Compound, System, Functional, Remark, Result
atomic Zr adsorbed on the Al-terminated (110) surface of D0₂₃ ZrAl3, 1.47 nm² of surface per periodic cell, optB88-vdW//rev-vdW-DF2, not checked against measurements, "average formation energy per adsorbate at a coverage of 0.7 nm⁻², relative to bulk Zr 0.56 eV; average formation energy per adsorbate at a coverage of 9.5 nm⁻², relative to bulk Zr 0.15 eV; average formation energy per adsorbate at a coverage of 10.9 nm⁻², relative to bulk Zr 0.13 eV; average formation energy per adsorbate at a coverage of 13.6 nm⁻², relative to bulk Zr 0.14 eV; average formation energy per adsorbate at a coverage of 16.3 nm⁻², relative to bulk Zr 0.21 eV"
amorphous Zr2Al2O7, "reaction Zr-O + NH3 → Zr-NH2 + H-O of one molecule with one Zr-O bond, at one 2.03 Å bond picked for a low transition state and for a low product, with the attacked Zr bonded to 7 O, and the leaving O to 1 Al and 2 Zr at angles of 104° and 129° to the bond", r2SCAN on r2SCAN+rVV10 geometries, "barely checked against measurements; a learned potential made the glass; other bonds change too; probably about 0.2 eV too low, to judge by coupled cluster on molecules; the search is unsure in glasses with a metal; the attacked bond doesn't fully break", transition-state energy relative to the gas-phase molecule and pristine glass 1.42 eV
the gas-phase protolysis ReF6 + (CH3)2NNH2 → Re(CH3N(CH3)NH)F5 + HF, -, ωB97M-V//ωB97X-D3(BJ), this method missed its lab check on transition metals' reaction enthalpies; strong spin-orbit coupling is left out, "enthalpy change of the reaction at 298 K -101.7 kJ/mol; reaction Gibbs free energy (T = 100 °C, p = 1 bar) -86.9 kJ/mol; reaction Gibbs free energy (T = 200 °C, p = 1 bar) -83.2 kJ/mol; reaction Gibbs free energy (T = 300 °C, p = 1 bar) -79.6 kJ/mol; reaction Gibbs free energy (T = 400 °C, p = 1 bar) -76.3 kJ/mol"
clean Ru(0001) surface, "surface Ru atom (bonded to 9 Ru, and to C of the adsorbate; level with the adsorbate-free surface's top heavy atom) beside reacted Ru(EtCp)2 (rearranged), adsorbate coverage of 0.99 per nm²", r2SCAN+rVV10, other products may be lower, minimum Ru–Ru bond length 2.58 Å; longest Ru-Ru bond distance 2.75 Å; r(Ru_surf–C_ads) 2.19 Å